First-principles data

monoclinic Zr$_{3}$Pt$_{2}$Si$_{4}$ (space group C2/m), ε$_{biax}$ = +1.5% in the (010) plane / TASK / D(E) averaged from about 0.2 eV below to about 0.2 eV above E$_{F}$: 0.256 states/eV per atom
orthorhombic VRuCoPd (space group Pmmm) / PBEsol / D(E) averaged from about 0.2 eV below to about 0.2 eV above E$_{F}$: 0.855 states/eV per atom / average electron speed at the Fermi level: 3.261 10⁵ m/s / Voigt–Reuss–Hill shear modulus: 151.1 GPa / Hill-averaged Young's modulus: 381.6 GPa / ν (Hill average): 0.263 / v$_{L}$ (polycrystal): 6.688 km s⁻¹
YCo2NiGa4 (space group R-3m) / r²SCAN+rVV10 / D(E) averaged from about 0.2 eV below to about 0.2 eV above E$_{F}$: 0.517 states/eV per atom
hexagonal HfSb (space group P6$_{3}$/mmc) / OFR2 / D(E) averaged from about 0.2 eV below to about 0.2 eV above E$_{F}$: 0.374 states/eV per atom
orthorhombic Hf$_{2}$Ag (space group Cmmm) / PBEsol / D(E) averaged from about 0.2 eV below to about 0.2 eV above E$_{F}$: 1.228 states/eV per atom / Voigt–Reuss–Hill shear modulus: 34.03 GPa / Hill-averaged Young's modulus: 93.25 GPa / ν (Hill average): 0.370 / v$_{L}$ (polycrystal): 3.543 km s⁻¹ / v$_{t}$ (polycrystal): 1.609 km s⁻¹
tetragonal SrMg$_{2}$Ag$_{4}$ (space group I4/mmm) / vdW-DF3-opt2 (remark: doubtful) / D(E) averaged from about 0.2 eV below to about 0.2 eV above E$_{F}$: 0.337 states/eV per atom
ScPtCoCu (space group Pmmm) / optB88-vdW / D(E) averaged from about 0.2 eV below to about 0.2 eV above E$_{F}$: 0.921 states/eV per atom / average electron speed at the Fermi level: 2.229 10⁵ m/s / spin polarisation near the Fermi level: -71.38 % / maximum spin magnetic moment on a single atom: 0.651 μB
tetragonal InSc$_{2}$BSb$_{4}$ (space group P$\bar{4}$m2) / MS-PBEl / D(E) averaged from about 0.2 eV below to about 0.2 eV above E$_{F}$: 0.172 states/eV per atom
rhombohedral Eu$_{3}$Bi$_{2}$ (space group R$\bar{3}$c) / PBEsol+SOC / D(E) averaged from about 0.2 eV below to about 0.2 eV above E$_{F}$: 2.799 states/eV per atom / maximum spin magnetic moment on a single atom: 6.592 μB / largest single-atom μ$_{orb}$ (magnitude): 0.234 μB
cubic PtCu$_{3}$ (space group Pm$\bar{3}$m), +3% strain along [110], no Poisson relaxation / PBEsol / D(E) averaged from about 0.2 eV below to about 0.2 eV above E$_{F}$: 0.457 states/eV per atom / elastic strain energy: 8.851 meV/atom / tension-positive uniaxial stress: 7.589 GPa
Cr$_{2}$GaC MAX phase (space group P6$_{3}$/mmc) / SCAN / D(E) averaged from about 0.2 eV below to about 0.2 eV above E$_{F}$: 0.718 states/eV per atom
Ti2MnIr2PdAl2 (space group P-4m2), +2.4% biaxial strain in the (001) plane, other dimensions held / r2SCAN / D(E) averaged from about 0.2 eV below to about 0.2 eV above E$_{F}$: 0.329 states/eV per atom / half-trace of the in-plane stress tensor (compression negative): 10.15 GPa
TiMoS2Se2 (space group P3m1) / r²SCAN+D3(BJ) / D(E) averaged from about 0.2 eV below to about 0.2 eV above E$_{F}$: 0.257 states/eV per atom
C40 TiSi$_{2}$ (space group P6$_{2}$22) / PBEsol / D(E) averaged from about 0.2 eV below to about 0.2 eV above E$_{F}$: 0.398 states/eV per atom
HfNi3Si4 (space group Pm), -1.5% biaxial strain in the (010) plane / WC / D(E) averaged from about 0.2 eV below to about 0.2 eV above E$_{F}$: 0.404 states/eV per atom
orthorhombic ZrNb$_{3}$WN$_{5}$ (space group Imm2) / TM / D(E) averaged from about 0.2 eV below to about 0.2 eV above E$_{F}$: 0.317 states/eV per atom